Computed values

Zn<sub>2</sub>BO<sub>4</sub>H (P2<sub>1</sub>) | an optimally tuned hybrid (PBE-based, with a spin-orbit correction) | calculated optimally tuned hybrid-functional separation between the lowest direct gap and the fundamental gap 0.20 eV
RuTeSe (P2<sub>1</sub>3) | an optimally tuned hybrid (PBE-based, with a spin-orbit correction) | calculated optimally tuned hybrid-functional separation between the lowest direct gap and the fundamental gap 0.26 eV
LuCuO2 (R-3m) | an optimally tuned hybrid (PBE-based, with a spin-orbit correction) | calculated optimally tuned hybrid-functional separation between the lowest direct gap and the fundamental gap 0.13 eV
sulvanite-type TaCu<sub>3</sub>S<sub>4</sub> | an optimally tuned hybrid (PBE-based, with a spin-orbit correction) | calculated optimally tuned hybrid-functional separation between the lowest direct gap and the fundamental gap 0.52 eV